First-principles data

Formula & Space group & Theory & net magnetization [μB/atom] \\
\hline
LiScSi2O6 & C2/c & r2SCAN & 0.0 \\